First-principles data

1. crystalline TaTi on amorphous Al2O3 with 2 O/nm² between them: r2SCAN with HSE06 band edges (remark: a learned potential made the glass; doubtful) hole barrier 4.437 eV